Computed values

According to HSE06 hybrid DFT, an O vacancy near the interface of GeO2 on Ge(001) (2.7 Å into the amorphous GeO2 from interface 1, at a site bonded to 2 Ge) (remark: one site in one model; one charge is only metastable; includes a wider rearrangement of the stack; the carrier is trapped on other atoms nearby; its rebonding leaves an atom further out short of a bond; a charge may be bound only by the small cell; this method missed its lab check) has a thermodynamic charge-state transition energy (0/-1) from the top of the germanium valence band of 1.10 eV, a trap depth below the Ge conduction band, 0/-1 transition of -0.44 eV, a (0/-1) charge transition level above the VBM of amorphous GeO₂ of 4.57 eV and a (0/-1) charge transition level below the CBM of amorphous GeO₂ of 0.61 eV.
At the r2SCAN on r2SCAN+rVV10 geometries level, intact adsorbed AlMe2Cl on AlN(0001), with three F for every four top Al atoms (coverage 1.00 per nm²) (remark: the slab has an unscreened polarization field; at best metastable, as a reacted form is lower; a bond of the surface opens) shows an adsorption-induced vacuum level shift ΔE_vac (relative to the surface without adsorbate) of 0.00 eV.
At the optB88-vdW//rev-vdW-DF2 level, SiH₄* → SiH₃* + H* on Co/Si-terminated CoSi(100) with 4.3 preadsorbed PF₃ per nm² (in-plane cell area 1.17 nm²) (remark: not checked against measurements) shows a ΔE_rxn (species adsorbed separately) of 0.04 eV.
At the RPBE on r2SCAN+rVV10 geometries level, the Ir(111)/Pca2_1-Hf₀.₅Zr₀.₅O₂(111)/Ir(111) junction in short circuit (6 cation planes thick, ordered alloy, fcc Ir strained to fit the film, abrupt single-domain model, polarization counted from cubic fluorite, with 1/2 H added for each outermost cation at its top interface, polarized toward the top interface) (remark: not checked against measurements) shows a change in conduction band offset at the top electrode relative to the stoichiometric interface of -0.24 eV.
According to PBEsol on r2SCAN geometries, the point defect Hf(Sc) in cubic ScAl [Pm3̄m] (chemical-potential range limited by precipitation of the pure elements or by vacancies forming spontaneously, without other compounds as competing phases) (remark: not checked against measurements) has a heat of solution of bulk hafnium at the Sc-rich limit of 0.49 eV and a heat of solution of bulk hafnium at the Al-rich limit of -0.44 eV.
According to r2SCAN ΔSCF on r2SCAN+rVV10 geometries, a surface Ir atom (bonded to 9 Ir, and to Cl of the adsorbate; 1.2 Å below the adsorbate-free surface's top heavy atom; one of 3 alike) beside reacted SnCl4 (split into ClSn (on Ir) and 3 × Cl (on Ir)) on Ir(111)-(2×2) with 0.25 ML of O in fcc sites (surface coverage 0.98 nm⁻²) (remark: its lab check passed, but had no case like this; other products may be lower) has an Ir 4f7/2 core-level binding energy (CLBE, Fermi-level reference, aligned to one measured peak) of 60.50 eV, an Ir 4f7/2 CLS relative to the substrate component of -0.31 eV, a ΔBE_initial(Ir 4f7/2) vs. substrate peak of -0.39 eV and a final-state term of ΔEB(Ir 4f7/2) relative to the substrate peak of 0.08 eV.
At the r2SCAN+rVV10 level, the reaction O-SnI3* + H2O → O-SnI2(OH)* + HI (co-reactant's ligand exchange; following O-H* + SnI4 → O-SnI3* + HI; the grafted Sn is bonded to one O and one OH of the surface) on hydroxylated rutile SnO2(110), with 4.7 terminal OH and 4.7 bridging OH per nm² (in-plane supercell area of 1.29 nm²) (remark: sensitive to the slab's thickness; the saddle may be that of another motion; charges from the smooth valence density) shows a Bader partial charge q of the Sn reaction center in the transition state of 1.98 e, a Bader partial charge q of the I reaction center in the transition state of 0.04 e, a Bader partial charge q of the O reaction center in the transition state of -1.21 e and a Bader partial charge q of the H reaction center in the transition state of -0.02 e.
According to DD-PBE0, diffusion of the O vacancy along the (100) twin boundary in monoclinic HfO2 (charge 0) (remark: the same calculation in r2SCAN missed its lab check) has an activation energy for migration along [010] of 2.76 eV.
According to r2SCAN meta-GGA, ZnTe (F-43m) at a substitutional Li doping level of 5.6×10²⁰ cm⁻³ (Zn-site dopant fraction x = 3.12%) (periodically arranged neutral impurities, cell dimensions from r2SCAN+rVV10 for the undoped crystal, no spin-orbit interaction) (remark: not checked against measurements) has a Fermi level position below the VBM in a rigid-band model of the undoped host with the same number of holes of 0.160 eV and a rigid-band density of states at the Fermi level of the undoped host at the same hole concentration of 5.3e+21 per eV per cm³.
At the r2SCAN molecular dynamics level, one impact of a neutral 5 eV Cl atom on amorphous SiO₂ with a free OH surface concentration of 1.4 × 10¹⁴ cm⁻² (incident along the normal, aimed at a point 0.1 Å from the highest Si atom, on a line that passes 1.28 Å from O at the top and 1.96 Å from H 0.1 Å above the top, slab at 0 K, depths below the host's highest atom, negative above it) (remark: one trajectory, not a mean; a learned potential made the glass) shows a nearest-neighbor distance dNN of the projectile at 1.3 fs of 3.34 Å, a nearest-neighbor distance dNN of the projectile at 13.3 fs of 2.76 Å, a nearest-neighbor distance dNN of the projectile at 25.3 fs of 2.21 Å, a nearest-neighbor distance dNN of the projectile at 38.8 fs of 1.95 Å, a nearest-neighbor distance dNN of the projectile at 50.8 fs of 1.91 Å and a nearest-neighbor distance dNN of the projectile at 77.8 fs of 2.28 Å.
According to r2SCAN meta-GGA, the point defect Crᵢ in monoclinic Al₇BN₈ [Cm] (chemically ordered alloy) has a r_min(Cr–N), charge state q = +3 of 1.94 Å, a r_min(Cr–B), charge state q = +1 of 1.94 Å, a r_min(Cr–B), charge state q = 0 of 1.78 Å, a r_min(Cr–B), charge state q = -1 of 1.72 Å, a r_min(Cr–B), charge state q = -2 of 1.78 Å and a r_min(Cr–B), charge state q = -3 of 1.82 Å.
According to transition-state theory with Eckart tunneling on ωB97M-V//ωB97X-D3(BJ), the gas-phase protolysis AlH(CH3)2 + CH3SH → AlH(CH3S)(CH3) + CH4 (remark: this method missed its lab check on rates) has a log10 per-collision reaction probability (HPL, 100 °C) of -8.0, a log10 per-collision reaction probability (HPL, 200 °C) of -7.5, a log10 per-collision reaction probability (HPL, 300 °C) of -7.1 and a log10 per-collision reaction probability (HPL, 400 °C) of -6.8.
According to one-shot HSE06 on r2SCAN+rVV10 orbitals and geometries, a free-standing rutile (P42/mnm) TiO₂(001) slab with 10 cation layers (2×2 slab, +3 O (as peroxide) per surface per 84 Å² cell) (remark: not checked against measurements; one-shot gaps come out too wide in this compound; the k-mesh can miss a band edge) has an EA (bulk band edge, mean of both faces) of 3.92 eV.
At the r2SCAN+rVV10//rev-vdW-DF2 level, the reaction W(C6H6)2(g) + 2 SiCl4(g) + 4 H2(g) → WSi2(s) + 2 C6H6(g) + 8 HCl(g) (remark: this method missed its lab check, putting depositions too far uphill) shows a Gibbs free energy of reaction at 300 °C and 1 bar partial pressure of each gas of -0.04 eV.
At the B3LYP-D4/C-PCM level, the second transition state for Zr–O bond cleavage in Zr(OH)F₂-OZr(OH)₃ (ZrO₂ cluster model) by H₃PO₄ in aqueous solution (3 further explicit waters, etchant at 1 mol/L, a path on which the metal first binds the new group; at this point: H transfer) shows a length of the Zr–O bond to the leaving group of 2.068 Å and an abs(ν_imag) of 928 cm^-1.
According to HSE06 hybrid DFT, a nearest-neighbor Al(In)–Mg(In) pair in bixbyite indium sesquioxide [Ia3̄] (charge 0, spin 1/2, on the In site with 6 O at a mean 2.18 Å and the In site with 6 O at a mean 2.19 Å, about C1 symmetry, nucleus: In with 6 O at 2.12 to 2.26 Å, 2.26 Å from the atom with the most spin) (remark: a lower, rearranged state exists; the isotropic part lacks core polarization) has an A_iso(¹¹⁵In) of -104 MHz and an anisotropic ¹¹⁵In hyperfine interaction constant b (A∥ = a + 2b) of -2.67 MHz.
At the HSE06 ΔSCF level, an O atom (bonded to 2 Si at 1.62 Å with an angle of 132°; 3.3 Å from the defect's centre; 2.4 Å into the amorphous SiO2 from the interface) at a Si dangling bond (backed by three Si, a centre of the Pb family) with added F (charge 0; 0.1 Å into the Si0.75Ge0.25 from the interface) in a stack of SiO₂/Si₀.₇₅Ge₀.₂₅(110) stack with the Si₀.₇₅Ge₀.₂₅ coherently strained to silicon (remark: atoms' shifts narrowly missed their lab check; one small model of the interface) shows a ΔEB(O 1s) relative to the same atom in the defect-free system of -0.08 eV.
According to r2SCAN ΔSCF on r2SCAN+rVV10 geometries, a C atom (bonded to H and 2 C, and to 3 Mo of the surface) of intact adsorbed RuCp2 on pristine Mo(110) (surface coverage 0.89 nm⁻²) (remark: its lab check passed, but had no case like this; partly dissociated, with a bond stretched by over 18%) has a C 1s core-level binding energy (CLBE, Fermi-level reference, aligned to one measured peak) of 284.37 eV.
According to HSE06 hybrid DFT, a nearest-neighbor Be(B)–C(N) pair in zinc-blende boron nitride (most stable geometry for each charge state) (remark: the pair may not be bound; not checked against measurements) has a V_rel (q = -2, EF = VBM) of 5.4 Å^3, a relaxation volume at charge -2, Fermi level at the bottom of the conduction band of 4.3 Å^3, a dE_f/dε_∥ ((001) biaxial strain, tension positive, charge state -2, EF = E_VBM) of -211 meV/% and a ∂E_form/∂ε for [110] uniaxial loading with free lateral relaxation, tensile strain positive, charge -2, Fermi energy at the VBM of -107 meV/%.
At the r2SCAN-D4//ωB97X-D3(BJ) (ωB97X-V for some structures) level, the gas-phase reaction Ru(cymene) + Si(OH)(NH2)3 → RuH(OSi(NH2)3)(cymene) (second reactant: a molecular model of a silanol on nitride; surface modeled: silicon nitride; cymene: p-cymene) (remark: not checked against measurements; the new group bends back onto the metal, which a surface may not allow) shows a ΔH_rxn at 298 K of -266.7 kJ/mol.
According to rev-vdW-DF2//r2SCAN+rVV10, the reaction N(surface) + 3/2 Br2(g) → 3 Br(surface) + 1/2 N2(g) on rearranged form of bare β-Si3N4(0001), after replacing 4.0 N per nm² by 3 Br each (1.50 nm² cell) (remark: not checked against measurements; a rebuilt layer, which a real surface needn't reach; its edge-sharing tetrahedra may be unusually reactive) has a mean energy change of the reaction on going from zero to this coverage of -3.38 eV.
According to r2SCAN+rVV10 with HSE06 band edges, the point defect Taᵢ in orthorhombic antimony(III) selenide (growth conditions chosen to minimise the dopant's formation energy, Ta chemical potential -1.85 eV referenced to the element) (remark: a lower state may be missing; an unsure finite-size correction; not checked against measurements) has a formation energy E_f of the defect with charge +5 for a Fermi level at the top of the valence band of -1.62 eV.
At the G0W0@ωB97X-D3(BJ)//ωB97X-D3(BJ) level, gaseous RuCp(CO) (name: carbonyl(cyclopentadienyl)ruthenium) (remark: not checked against measurements) shows a binding energy of occupied level 1, counted from the highest, with levels of like energy grouped of 6.6 eV, a binding energy of occupied level 2, counted from the highest, with levels of like energy grouped of 7.2 eV, a binding energy of occupied level 3, counted from the highest, with levels of like energy grouped of 7.6 eV, a binding energy of occupied level 4, counted from the highest, with levels of like energy grouped of 7.9 eV, a binding energy of occupied level 5, counted from the highest, with levels of like energy grouped of 8.3 eV and a binding energy of occupied level 6, counted from the highest, with levels of like energy grouped of 8.6 eV.
According to r2SCAN+rVV10, Mo on W's site in free-standing monolayer WS2 (2H) under 4% biaxial tension has a favored charge state with the Fermi energy at the gap centre of 0.00 e.